Simulation summary

| crystal | symmetry | functional | remark | energy of formation [eV per atom] | experimental value |
|---|---|---|---|---|---|
| AuPd2Sn2Sb | R-3m | DFT (LDA) | doubtful: it includes the strain energy of another functional's geometry | -0.24 | - |
| rhombohedral RhF3 | No. 167 | DFT (r2SCAN) | - | -1.81 | formation enthalpy = -143.6 kcal/mol, or -1.557 eV/atom (298 K) |
| monoclinic Mg2Sb2Se3SI2 | No. 8 | DFT-PBEsol | - | -0.79 | - |
| rhombohedral Ag2HfWO6 | No. 148 | DFT (LDA) | - | -2.26 | - |